Simulation summary

As measured, VB2 (P6/mmm) has a work function of 4.03 eV (298 K).
Q: What does DFT-r2SCAN give for the (10-11) surface of AlB2-type VB2 [P6/mmm]?
A: The work function φ is 4.68 eV.

Q: What does DFT-HSE06 give for monoclinic F$_{32}$H$_{16}$N$_{16}$O$_{48}$Xe$_{15}$Zr [Cm, No. 8]?
A: The calculated E$_g$^SOC is 0.49 eV.

Q: What does DFT-r2SCAN give for a dilute Au solute in rock-salt HfN [Fm-3m]?
A: The enthalpy of solution of Au is 4.70 eV, the solution enthalpy ΔH$_{sol}$ of Au at the solid solubility limit is 5.05 eV and the ΔV$_{rel}$(Au) is 19.2 Å³.

Q: What does DFT-r2SCAN give for EuGaSi [P-6m2]?
A: The bulk modulus is 65 GPa.

Task: estimate the DFT-r2SCAN result for the (01-11) surface of Pt2Al3 [P-3m1].
Answer: meta-GGA (r2SCAN) adsorption energy for *O -0.30 eV, CO adsorption energy (r2SCAN) -0.94 eV and ΔE(O*) − ΔE(CO*) computed with r2SCAN 0.634 eV

Task: estimate the DFT-HSE06 result for tetragonal Ge$_7$O$_{32}$WZr$_8$ [I-4, No. 82].
Answer: E$_f$ -2.64 eV/atom

Q: What does DFT-r2SCAN give for the (10-11) surface of LaPdIn [P-62m]?
A: The specific surface energy is 1.10 J m⁻².

Task: estimate the DFT-r2SCAN result for orthorhombic Ga$_5$NpRu$_6$ [Cmmm, No. 65].
Answer: maximum atomic magnetic moment μ$_{max}$ 2.35 μ_B, net magnetization 0.09 T, magnitude of the spin polarization at the Fermi level 26 % and energy gain of the FM state over the most stable alternative spin configuration 12 meV per magnetic atom

Q: What does DFT-r2SCAN give for V6FeSi [Pm-3]?
A: The shear modulus is 102 GPa and the Young's modulus E is 260 GPa.

Q: What does r²SCAN, against HSE06's band edges give for Ca on Tm's site in Tm2S3 [P21/m] (remark: 4f levels left out)?
A: The deepest defect energy level (above the VBM or below the CBM, whichever is closer) is 0.21 eV and the acceptor ionization energy is 0.21 eV.

Task: estimate the DFT-HSE06 result for monoclinic copper germanium sulfide [Cc, No. 9].
Answer: p-type Fermi surface complexity factor calculated with the HSE06 hybrid functional 2.7, hole mass m$_h$ along the lowest-mass direction with the HSE06 hybrid functional 0.25 m₀, largest principal hole effective mass (HSE06) 2.63 m₀, minimum vertical separation between the two highest valence bands near the VBM (HSE06) 0.03 eV, assured N$_v$*K* for holes (HSE06) 2.7 and assured DOS mass m$_d$* for holes from HSE06 1.19 m₀

Q: What does DFT-r2SCAN give for CaB4O6F2 [P-1]?
A: The density is 2.36 g/cc, the energy above the convex hull of competing phases is 1 meV atom⁻¹ and the cohesive energy E$_c$ is 6.46 eV/atom.

Task: estimate the r²SCAN+rVV10 result for a neutral vacant indium site in defect chalcopyrite zinc indium selenide (In-rich).
Answer: defect formation enthalpy ΔH$_f$ 3.65 eV

Q: What does RPBE give for the (112) face of tetragonal AlCa$_2$Cu$_3$Ge$_4$ [P-4m2, No. 115]?
A: The RPBE molecular adsorption energy of N$_2$ is -0.12 eV.

Q: What does r²SCAN+rVV10 give for the (001) face of tetragonal BeSb$_2$Si [I-42d, No. 122]?
A: The specific surface energy is 1.08 J m⁻².

Task: estimate the DFT-HSE06 result for tetragonal BeCu$_2$SiTe$_4$ [I-42m, No. 121].
Answer: calculated E$_g$ 0.82 eV